## Rh3La7 in P6_3mc, at the r2SCAN equilibrium geometry
LAK results
specific Sharvin conductance, (0001) plane: 0.291 ×10¹⁵ S/m²
specific Sharvin conductance, (10-10) plane: 0.240 ×10¹⁵ S/m²
specific Sharvin conductance, (11-20) plane: 0.241 ×10¹⁵ S/m²
specific Sharvin conductance, (10-11) plane: 0.281 ×10¹⁵ S/m²

## clean Si(100)-p(2×2) surface with asymmetric dimers, C atom (bonded to H and 2 C, and to Si of the surface) of intact adsorbed Pt(MeCp)Me3, adsorbed at an areal density of 0.85/nm²
r2SCAN on r2SCAN+rVV10 geometries results
remark: partly dissociated, with a bond stretched by over 18%; at best metastable, as a reacted form is lower
ground-state partial charge on C from Bader analysis: -0.67 e
Bader charge on C in the core-hole state, including the charge of the hole: -1.40 e
core-hole-induced increase in the adsorbate's Bader electron count (overestimates CT): 0.25

## hawleyite (CdS), Ru replacing Cd
r2SCAN meta-GGA results
net atomic charge of Ru from Bader analysis, defect charge state +2: 0.86 e
net atomic charge of Ru from Bader analysis, defect charge state +1: 0.80 e

## bare monoclinic-phase ZrO2 (-111) substrate, C atom (in C6H18N3Zr; bonded to 3 H and N; C-N 1.47 Å; one of 5 alike) of reacted Zr(NMe2)4 (split into C6H18N3Zr (on O and Zr) and C2H6N (on Zr)), adsorbed at an areal density of 0.75/nm²
PBEsol ΔSCF on r2SCAN+rVV10 geometries results
remark: its lab check passed, but had no case like this; other products may be lower
carbon 1s ionisation energy referred to the adsorbate-free surface's vacuum level after calibration against a single measured line: 290.52 eV

## amorphous In-Ga-Zn oxide (In:Ga:Zn = 2:3:1), O atom (bonded to 1 Ga and 2 Zn; to 2 Ga and 1 Zn without the defect; 2.83 Å from the defect) at interstitial H (charge -1; as H on metal; nearest metals Ga at 1.5 Å, Ga at 1.9 Å, Ga at 3.1 Å, Ga at 3.6 Å and In at 3.8 Å)
r2SCAN meta-GGA results
remark: such values missed their lab check; a learned potential made the glass; usually not the lowest form at this charge; includes a lasting rearrangement of the glass; the sign means little, as η is near 1
¹⁷O quadrupolar coupling constant C_Q: -4.21 MHz
quadrupolar asymmetry parameter ηQ: 0.97

## free pair of neutral zinc and hafnium atoms, lowest state identified, atoms colliding head-on, vs. initial relative kinetic energy
scalar-relativistic LDA results
remark: not checked against measurements
r_min at 300 eV: 0.864 Å
r_min at 1000 eV: 0.651 Å
r_min at 3000 eV: 0.4759 Å

## Ge-I, substitutional Ca, chemical potentials referenced to the elemental phases
HSE06 hybrid DFT results
remark: an unsure finite-size correction; not converged with the cell's size; not checked against measurements
defect formation energy at the valence band maximum (q = 0): 2.27 eV

## polar orthorhombic (Pca21) ZrO2 with uncompensated vacancies on 3.12% of the O sites, stress-free, Zr32O62 cell, single domain, axis 1 the long one and 3 along the polarization as counted from fluorite
r2SCAN+rVV10 results
remark: not checked against measurements
piezoelectric tensor component d33: -4.5 pm/V
piezoelectric tensor component d31: -1.5 pm/V
piezoelectric tensor component d32: -2.9 pm/V
piezoelectric tensor component d15: -2.6 pm/V
piezoelectric tensor component d24: 8.1 pm/V
effective thin-film piezoelectric constant d33,f, clamped in plane, along c: -6.04 pm/V

## interstitial O2 in amorphous In-Ga-O (In:Ga = 1:1), site beside a cavity, triplet O2 when q = 0, no metal–O bond at either end
HISS results
remark: a learned potential made the glass; not checked against measurements, and a related check on crystals missed; one site in one model
effective electron correlation energy (U): 0.18 eV

## amorphous 5:1:6 indium-gallium-zinc oxide, In atom (bonded to 5 O at 2.04 to 2.20 Å), quenched structure 4, no defects
r2SCAN meta-GGA results
remark: such values missed their lab check, which had only other elements; a learned potential made the glass
¹¹⁵In quadrupolar coupling constant C_Q: -141 MHz
quadrupolar asymmetry parameter ηQ: 0.82

## adsorbate-free Rh(111), surface Rh atom (bonded to 9 Rh, and to Cl of the adsorbate; 0.1 Å above the adsorbate-free surface's top heavy atom; one of 7 alike) beside the adsorbed product of the step MoCl5 → MoCl4* + Cl*, adsorbed at an areal density of 1.01/nm²
r2SCAN ΔSCF on r2SCAN+rVV10 geometries results
remark: its lab check passed, but had no case like this; the product may have lower forms
Rh 3d5/2 core-electron binding energy (CEBE) from EF on a scale anchored to one measured line: 306.86 eV
Rh 3d5/2 chemical shift referenced to the substrate's own Rh 3d5/2 line: -0.36 eV
Rh 3d5/2 XPS shift due to initial-state effects, measured from the substrate's own peak: -0.42 eV
final-state component of the Rh 3d5/2 CLS (referenced to the substrate line): 0.06 eV

## antipolar orthorhombic (Pbca) Hf0.5Zr0.5O2 with Al on 3.12% of the cation sites and Ta on 3.12% of the cation sites, stress-free, one quasi-random Hf15Zr15AlTaO64 cell
r2SCAN meta-GGA results
remark: not checked against measurements
pseudocubic short-axis length: 5.013 Å
intermediate-length cell edge in the pseudocubic setting: 5.067 Å
long-axis lattice parameter of the pseudocubic cell: 5.229 Å

## amorphous Al2O3 with 7.2 F per nm², reaction Al* + 3 F* + 2 SiBr4(g) → Al vacancy + AlFBr2(g) + 2 SiFBr3(g) at a top Al atom (originally bonded to 2 O and 2 F), 1.11 nm² cell
rev-vdW-DF2//r2SCAN+rVV10 results
remark: r2SCAN+rVV10 missed its lab check on which materials etch; one patch of a glass that a learned potential made; the surface is metastable, as it has a lower form
overall reaction energy per removed atom: 2.29 eV

## Ir(111), with a quarter layer of O in fcc hollows (2×2), surface Ir atom (bonded to 9 Ir, and to C of the adsorbate; 1.1 Å below the adsorbate-free surface's top heavy atom; one of 2 alike) beside reacted W(CO)6 (split into C4O4W (on Ir and O) and 2 × CO (on Ir)), coverage 0.98 per nm²
PBEsol ΔSCF on r2SCAN+rVV10 geometries results
remark: its lab check passed, but had no case like this; other products may be lower
Ir 4f7/2 core-electron binding energy (CEBE) from EF on a scale anchored to one measured line: 60.96 eV
Ir 4f7/2 chemical shift referenced to the substrate's own Ir 4f7/2 line: 0.15 eV

## gaseous BMeI2, name: diiodo(methyl)borane
ωB97M-V//ωB97X-D3(BJ) results
positive-ion energy change on relaxing from the neutral's geometry (ion undergoes rearrangement): -0.35 eV
energy change on structural relaxation of the anion after vertical electron attachment: -0.40 eV

## unsupported 3-cation-layer slab model of the rutile (P42/mnm) TiO2 (001) surface, both faces clean, not allowed to lower its symmetry
r2SCAN on r2SCAN+rVV10 geometries results
remark: not checked against measurements; keeps its phase only while its symmetry is held
surface formation energy (mean of both faces): 2.22 J/m²
absolute electrostatic potential energy difference between the vacuum regions on either side of the slab: 0.00 eV